Simulation summary

We ran r2SCAN+rVV10 on the etch step (*Si)(*SiH)2Si• + C2F6(g) → (*Si)(*SiH)2SiF + CF3(CF2)(g) (the dangling bond taking F from C2F6) on Si(110):H (1 H per top Si) (1.25 nm² cell) (remark: its k-points omit Γ, so the gap may be too wide) and found that its lowest unoccupied level of the slab (after the step, with any gaseous product gone, relative to vacuum) is -3.37 eV.

We ran collision-limit rate theory on ωB97M-V//ωB97X-D3(BJ) on the ligand-exchange pathway from CuI + Al(CH3)2Cl to CuCl + Al(CH3)2I in the gas phase (remark: not checked against measurements; no saddle was found, and the real rate may be far lower; the pair may be trapped as a complex) and found that its log10 of an upper bound on the rate constant in cm³ molecule⁻¹ s⁻¹ (100 °C, high-pressure limit) is -17.3, its log10 of an upper bound on the rate constant in cm³ molecule⁻¹ s⁻¹ (200 °C, high-pressure limit) is -15.6, its log10 of an upper bound on the rate constant in cm³ molecule⁻¹ s⁻¹ (300 °C, high-pressure limit) is -14.5 and its log10 of an upper bound on the rate constant in cm³ molecule⁻¹ s⁻¹ (400 °C, high-pressure limit) is -13.8.

We ran RPBE on a Si dangling bond (backed by three Si) near the interface of HfO2 on Si(001) (0.7 Å into the Si from interface 2, the lower (001) face of Si against HfO2, total charge 0, reaction: Si• + H2S → Si-SH + H) (remark: one path at one site in one model; the released atom ends up bonded, not free; the reactants have a lower arrangement; not checked against measurements) and found that its energy of the initial state relative to the neutral dangling bond alone and H2S in the gas is 1.19 eV.

We ran DFT-PBEsol on diffusion of the pair of substitutional S and a vacancy on Co sites along the Σ5 (310)[001] symmetric tilt grain boundary in fluorite CoSi2 (remark: not checked against measurements; the defect's lowest form includes an antisite, and might come apart) and found that its segregation energy from the same defect in bulk CoSi2 (negative if bound) is -2.74 eV.

We ran r2SCAN+rVV10 on the reaction Ta-O + CH3OH → Ta-OCH3 + H-O of one molecule with one Ta-O bond in a-Ta2O5 (lowest found in a search over such bonds) (remark: barely checked against measurements; a learned potential made the glass; probably about 0.2 eV too low, to judge by coupled cluster on molecules; the search is unsure in glasses with a metal; the attacked bond doesn't fully break) and found that its transition-state energy (relative to the free gas and the empty glass) is 0.03 eV.

When an O atom (bonded to 2 In and 1 Ga; 2.83 Å from the defect) at an O vacancy holding two H (charge +2; as one H on metal and a hydroxyl; the missing O was bonded to 3 In and 1 Ga; nearest metals In at 2.0 Å, In at 2.2 Å, Ga at 2.4 Å, In at 2.8 Å and In at 3.8 Å) in In-Ga-O in the amorphous phase (In:Ga at. ratio 1:1) is calculated with HSE06 on r2SCAN geometries (remark: such values missed their lab check; a learned potential made the glass), the quadrupole coupling C_Q of ¹⁷O is 5.47 MHz.

When a surface In atom (bonded to 5 O, and to Cl of the adsorbate; 1.3 Å below the adsorbate-free surface's top heavy atom) beside intact adsorbed MoO2Cl2 on adsorbate-free In2O3(111) in the bixbyite structure (coverage 0.56 per nm²) is calculated with HSE06 ΔSCF on r2SCAN+rVV10 geometries (remark: its lab check passed, but had no case like this; its calibration, in a metal, may not carry over; at best metastable, as a reacted form is lower), the core-level In 3d5/2 binding energy (from the vacuum level of the adsorbate-free surface, calibrated to one measured line) is 449.93 eV.

We ran DD-r2SCAN on the N–Li complex (NO–LiMg) in MgO (magnesium oxide) (in its lowest form at each charge) (remark: the supercell may bias an open shell's anisotropy; not checked against measurements) and found that its lowest principal value of the elastic dipole (positive if it expands the crystal) (charge 0) is 0.1 eV, its middle principal value of the elastic dipole (positive if it expands the crystal) (charge 0) is 2.6 eV and its highest principal value of the elastic dipole (positive if it expands the crystal) (charge 0) is 6.9 eV.

We ran r2SCAN on HSE06 geometries on the Ti–F complex (TiHf–FO) in HfO2 (hafnium oxide) (No. 29) (charge +2, spin 1/2, on the O site with 3 Hf at a mean 2.10 Å, about C1 symmetry, nucleus: Hf with 7 O at 2.11 to 2.22 Å, 2.16 Å from the atom with the most spin) (remark: hardly checked against measurements for such a metal; the electron may be partly the host's own; the isotropic part lacks core polarization) and found that its isotropic ¹⁷⁷Hf hyperfine coupling a is -15.6 MHz and its axial ¹⁷⁷Hf hyperfine coupling b (A∥ = a + 2b) is -0.52 MHz.

When the vacancy–Sn complex (VAs–SnGa) in GaAs (gallium arsenide) (net spin 0 μB at charge 0 and 1 μB at charge -1) is calculated with DFT-r2SCAN (remark: the same atoms are lower as another defect; this method missed its lab check), the transition level above valence band (0/-1) is 0.82 eV and the transition level below conduction band (0/-1) is 0.14 eV.

When RuO4 on fluorinated anatase TiO2(101) (5.2 terminal and 5.2 bridging F per nm²) (coverage 0.86 per nm², intact) is calculated with r2SCAN+rVV10, the deformation energy of the surface is 0.01 eV, the deformation energy of the adsorbate is 0.00 eV, the interaction energy of the deformed adsorbate and surface is -0.36 eV, the nonlocal dispersion term of the adsorption energy is -0.22 eV, the zero-point energy change on adsorption is 0.01 eV and the highest harmonic wavenumber of the adsorbate is 988 cm-1.

When an H atom (neighbours In at 1.89 Å (which has 4 O), In at 1.91 Å (4 O); nearest O at 2.78 and 2.85 Å) at an O vacancy holding one H (charge 0; as H on metal; the missing O was bonded to 3 In; nearest metals In at 2.1 Å, In at 2.2 Å, In at 2.3 Å, Ga at 3.0 Å and Zn at 3.4 Å) in amorphous In-Ga-Zn oxide (In:Ga:Zn = 4:2:3) is calculated with HSE06 on r2SCAN geometries (remark: a learned potential made the glass; it may ionize in a larger cell; this form is never the stable one in HSE06), the net s spin on the atom (in its PAW sphere) is 0.005 electrons.

We ran r2SCAN on HSE06 geometries on the Al–Al complex (AlSn–AlSn) in cassiterite (O2Sn) (charge 0, spin 1, about C1 symmetry, nucleus: Sn with 6 O at 2.06 to 2.10 Å, 3.54 Å from the atom with the most spin) (remark: the isotropic part lacks core polarization) and found that its isotropic ¹¹⁹Sn hyperfine coupling a is 28.4 MHz and its axial ¹¹⁹Sn hyperfine coupling b (A∥ = a + 2b) is -0.40 MHz.

When an O atom (bonded to 3 In and 1 Ga; 3.93 Å from the defect) at an O vacancy (charge 0; the missing O was bonded to 4 In; nearest metals In at 1.7 Å, In at 1.9 Å, In at 2.3 Å, In at 2.4 Å and Ga at 3.5 Å) in In-Ga-O in the amorphous phase (In:Ga at. ratio 2:1) is calculated with HSE06 on r2SCAN geometries (remark: such values missed their lab check; a learned potential made the glass; it may ionize in a larger cell), the quadrupole coupling C_Q of ¹⁷O is -2.48 MHz.

When the La–C complex (LaZr–CO) in HfZrO4 (hafnium zirconium oxide) (No. 7) (polar orthorhombic phase, Hf and Zr in alternate (001) planes, charge +1, on the O site with 2 Hf at 2.13 to 2.25 Å and 2 Zr at 2.13 to 2.26 Å) is calculated with DFT-r2SCAN (remark: such values missed their lab check), the initial-state O 1s binding-energy shift from the perfect crystal (one atom 2.4 Å from the defect's centre, the lower in value of 2 sorts there) is -0.07 eV, the initial-state O 1s binding-energy shift from the perfect crystal (one atom 2.4 Å from the defect's centre, the higher in value of 2 sorts there) is 1.69 eV, the initial-state O 1s binding-energy shift from the perfect crystal (one atom 2.5 Å from the defect's centre) is 0.12 eV, the initial-state O 1s binding-energy shift from the perfect crystal (one atom 2.7 Å from the defect's centre, the 3rd highest in value of 3 sorts there) is -0.14 eV, the initial-state O 1s binding-energy shift from the perfect crystal (one atom 2.7 Å from the defect's centre, the 2nd highest in value of 3 sorts there) is 0.41 eV and the initial-state O 1s binding-energy shift from the perfect crystal (one atom 2.7 Å from the defect's centre, the highest in value of 3 sorts there) is 1.73 eV.

When Si(OH)3–CH3 + F⁻(aq) (Si–C cleavage, low-k OSG cluster model) (6 further explicit waters, etchant at 1 mol/L, associative path) is calculated with r2SCAN-D4/SMD//B3LYP-D4 (remark: this method missed its lab check), the Gibbs energy barrier at 25 °C (largest rise from the reactants or any minimum reached first) is 140.2 kJ/mol and the log10 of the Eyring rate per bond in s⁻¹ (25 °C, 1 mol/L of etchant) is -11.8.

When an O atom (bonded to 2 In and 2 Zn at 1.89 to 2.33 Å) in In-Zn-O in the amorphous phase (In:Zn at. ratio 1:2) (defect-free, quenched sample 7) is calculated with LAK on r2SCAN geometries (remark: such values missed their lab check; a learned potential made the glass), the quadrupole coupling C_Q of ¹⁷O is 1.89 MHz.

We ran LAK on r2SCAN geometries on a Ga atom (bonded to 4 O; 3.31 Å from the defect) at an O vacancy (charge +2; the missing O was bonded to 3 Zn; nearest metals Zn at 2.1 Å, Zn at 2.7 Å, Zn at 2.7 Å, Ga at 3.2 Å and Zn at 3.3 Å) in Ga-Zn-O in the amorphous phase (Ga:Zn at. ratio 1:2) (remark: such values missed their lab check; a learned potential made the glass; includes a lasting rearrangement of the glass) and found that its quadrupole coupling C_Q of ⁷¹Ga is 19.8 MHz.

When the reaction Ti(N(CH3)2)2Cl2* → Ti(CH3NCH2)(N(CH3)2)Cl2* + H* on Al-terminated Al3Ti(110) precovered with 8.6 Cl per nm² (1.4 nm² cell) is calculated with harmonic transition-state theory on RPBE//rev-vdW-DF2 (remark: the surface itself rearranges; may include a further rebuilding of the surface; the layer is metastable; may be too fast, as any rise to the separated fragments isn't counted), the log10 of the reaction probability per collision from the gas (300 °C, if the layer doesn't block it) is -22.4.

When Ni substituting for La (NiLa) in A-type La2O3 (net spin 5 μB at charge +2 and 4 μB at charge +1) is calculated with DFT-HSE06 (remark: the same atoms are lower as another defect; the spin is unsure; the host itself traps this carrier about as well), the transition level above valence band (+2/+1) is 0.65 eV and the transition level below conduction band (+2/+1) is 4.59 eV.

When one impact of a neutral 50 eV Ar atom on reconstructed F-terminated amorphous SiO2 (incident along the normal, on a line that passes 0.81 Å from F at the top and 1.47 Å from Si 1.3 Å below the top, slab at 0 K, depths below the host's highest atom, negative above it) is calculated with r2SCAN molecular dynamics (remark: one trajectory, not a mean; a learned potential made the glass), the depth of the projectile (at 24.6 fs) is -0.02 Å, the depth of the projectile (at 31.2 fs) is 0.58 Å, the depth of the projectile (at 67.4 fs) is 3.73 Å, the depth of the projectile (at 187.8 fs) is 3.10 Å, the depth of the projectile (at 421.1 fs) is 2.49 Å and the depth of the projectile (at 670.5 fs) is 0.66 Å.

When the reaction SiH3Cl* → SiH3* + Cl* on Si-terminated tetragonal MoSi2(112) precovered with 3.6 (Cp) per nm² (1.65 nm² cell) is calculated with harmonic transition-state theory on RPBE//rev-vdW-DF2 (remark: the layer rearranges into a higher form than its reference, and a lower one may exist; the barrier may be too high, as the path starts above the reactants' lowest state; the search may have missed a lower arrangement of the layer), the log10 of the backward rate constant in s⁻¹ (300 °C, per site at unit coverages) is -0.2.

We ran RPBE on rescaled r2SCAN geometries on a freestanding (010) thin film (t = 2.48 nm) of ZrSi2 (zirconium silicide) (No. 63) (16 atomic layers, both faces Si-terminated and cut 2.14 Å above the next Zr layer, 300 K, current along [001]) (remark: not checked against measurements) and found that its ballistic conductance per width is 13.9 G₀/nm, its ballistic conductance per cross-sectional area is 0.431 ×10¹⁵ S/m², its ratio to the bulk's ballistic conductance per area is 1.13 and its ratio to the bulk's conductivity (at the same constant relaxation time) is 1.00.

When the reaction NiCl2* → NiCl* + Cl* on Ni-terminated δ-Ni2Si(100) (axes b < a < c) precovered with 7.6 CH3 per nm² (1.05 nm² cell) is calculated with rev-vdW-DF2 (remark: this method missed its lab check on clean surfaces' barriers; the saddle has no imaginary mode on a rigid slab; the layer rearranges into a higher form than its reference, and a lower one may exist; the search may have missed a lower arrangement of the layer), the activation barrier from the adsorbed reactant is 0.30 eV, the energy of the transition state relative to the gas-phase reactant is -1.25 eV and the energy of the transition state less that on the clean surface, both relative to the gas is 2.42 eV.